Simulation summary

formula	space group	system	theory	remark	result
Ba2ScRuO6	Fm-3m	-	vdW-DF-cx+U	not the ground state	net magnetization 0.27 μ_B/atom
AlBN₂	Pmc2₁, no. 26	-0.5% isotropic strain within the (001) plane	DFT (r2SCAN)	-	E_strained − E_unstrained 0.885 meV per atom; mean in-plane stress (negative in compression) -3.052 GPa